DFT results

We ran r2SCAN+rVV10 on anatase TiO2 with 1 B for Ti and 1 interstitial H in 8 formula units (lowest arrangement found, stress-free, space group P1) (remark: not checked against measurements) and found that its ECoN(B) is 3, its largest B displacement magnitude u_max from ideal positions is 1.12 angstrom, its largest O displacement magnitude u_max from ideal positions is 0.42 angstrom, its mean hydrogen–ligand distance is 0.988 angstrom, its minimum first-shell bond length R_min of H is 0.988 angstrom and its ECoN(H) is 1. We ran PBEsol on r2SCAN geometries on the recoil ejection of Cl from the surface of H-terminated Si(100)-(2×1) (one H per dimer atom) after addition of 3.4 HCl per nm² (outermost Cl atom with 1 Cl-Si bond to the surface, recoil along the outward surface normal, 1.18 nm² cell, 0 K) (remark: the same calculation in r2SCAN missed its lab check on differences between elements' cohesive energies) and found that its E_removal (neutral Cl to infinite separation, unrelaxed) is 4.71 eV. We ran r2SCAN + T-matrix and Boltzmann transport on carbon replacing oxygen (C_O) in argutite (GeO2) (neutral charge state, defect density 1×10²⁰ cm⁻³) (remark: this method missed its lab check; the change in the bonds probably reaches beyond the atoms calculated) and found that its average defect scattering rate of 1.5 THz phonons from mass contrast alone is 0.00045 ns⁻¹, its average defect scattering rate of 2 THz phonons from mass contrast alone is 0.0014 ns⁻¹, its average defect scattering rate of 3 THz phonons from mass contrast alone is 0.0062 ns⁻¹, its average defect scattering rate of 4 THz phonons from mass contrast alone is 0.017 ns⁻¹, its average defect scattering rate of 6 THz phonons from mass contrast alone is 0.12 ns⁻¹ and its average defect scattering rate of 8 THz phonons from mass contrast alone is 0.78 ns⁻¹. We ran HSE06 hybrid DFT on the N dopant at the O site of amorphous In-Zn-O with cation ratio In:Zn = 2:1 (at the oxygen site with four indium nearest neighbours at 2.07, 2.15, 2.23 and 2.52 Å prior to defect formation) (remark: a learned potential made the glass; not checked against measurements, and a related check on crystals missed; the RPA puts such levels lower in energy; one site in one model) and found that its (+1/-1) transition level below the conduction band is 0.17 eV. When CH3C(N)CHO adsorbed on Cu(111) is calculated with r2SCAN+rVV10//rev-vdW-DF2 (remark: the same calculation in rev-vdW-DF2 missed its lab check), the ΔE_f [CH4(g)/NH3(g)/H2O(g)/H2(g) reference] is 4.43 eV. When a N2_i molecule in a-In-Ga-Zn-O at an In:Ga:Zn atomic ratio of 10:1:1 (site adjoining a void, optimized at q = 0 to molecular N2, one N with no M–N bond, the other with a 2.32 Å bond to Zn, ε_F at the CBM, chemical potential from N2 gas) is calculated with DD-PBE0 (remark: a learned potential made the glass; not checked against measurements; without dispersion; one site in one model), the E^f (q = 0) is 1.99 eV. When a 4-layer stack of MoSe2 in AbA BaB AbA BaB stacking (sites lettered from the bottom, anions in capitals) is calculated with optB86b-vdW (remark: not checked against measurements), the computed band-gap energy is 0.95 eV. When a surface Al atom (bonded to 4 O, and to Cl of the adsorbate; 1.0 Å below the adsorbate-free surface's top heavy atom) beside intact adsorbed HfCl4 on clean amorphous Al2O3 surface (at a coverage of 0.90/nm²) is calculated with HSE06 ΔSCF on r2SCAN+rVV10 geometries (remark: its lab check passed, but had no case like this; one small patch, and a learned potential made the glass; its calibration, in a metal, may not carry over; at best metastable, as a reacted form is lower), the Al 2p3/2 binding energy (referenced to the vacuum level of the adsorbate-free surface, calibrated to one measured line) is 80.55 eV. We ran PBEsol ΔSCF on r2SCAN+rVV10 geometries on an N atom (bonded to H and 2 Si, and to Ta of the surface) of intact adsorbed SiMe3(NHSiMe3) on uncovered, distorted (100) face of TaN in its cubic phase (at a coverage of 0.65/nm²) (remark: its lab check passed, but had no case like this; the thin slab distorts; the surface is metastable, as it has a lower form; the slab is probably too thin, so it may be 0.4 eV off; at best metastable, as a reacted form is lower; the hole is probably overscreened in this small cell) and found that its binding energy of the N 1s photoemission line (zero at the Fermi level, calibrated using one measured line) is 399.70 eV and its N 1s binding energy shift relative to the substrate peak is 1.07 eV. We ran PBE0-D3(BJ)/SMD//B3LYP-D4 on the breaking of the Ge-O bond of GeH3-OH with HCl as the aqueous etchant (with 3 extra water molecules treated explicitly, 1 mol L⁻¹ preassembled etchant, via an associative pathway) (remark: this method missed its lab check) and found that its complexation free energy at 25 °C (reactant complex minus separated reactants) is 6.8 kJ/mol, its ΔG‡(TS1) relative to separated reactants (Ge–Cl formation + 2 H transfers, 25 °C) is 25.8 kJ/mol, its Gibbs free energy of the intermediate (adduct) relative to the separated reactants at 25 °C is 0.0 kJ/mol and its Gibbs free energy of the product complex relative to the separated reactants at 25 °C is -1.7 kJ/mol. We ran LDA on rescaled PBEsol geometries on the (10-11) surface of Ru [P63/mmc] (unreconstructed, terrace ending in a close pair of planes) (remark: not checked against measurements) and found that its workfunction is 5.30 eV. In the lab, Ru (hcp, P63/mmc) shows a work function of 4.8 eV (polycrystal). We ran rev-vdW-DF2 + harmonic transition-state theory on inward diffusion of N at the W(110) surface (the most weakly bound atom of an adsorbed layer of 5.3 N atoms/nm² (3 per cell), with the others left on the surface, from its most stable site up to 2.15 Å deep to that 2.15 to 4.3 Å deep) (remark: not checked against measurements) and found that its rate constant at 200 °C expressed as log₁₀(k/s⁻¹) is -9.7, its rate constant at 300 °C expressed as log₁₀(k/s⁻¹) is -5.7 and its rate constant at 400 °C expressed as log₁₀(k/s⁻¹) is -3.0.